Formula & Symmetry & Functional & Energy of formation [eV per atom] \\
\hline
cesium calcium cadmium sulfide (Cs2CaCd2S4) & C2/m & r²SCAN & -1.42 \\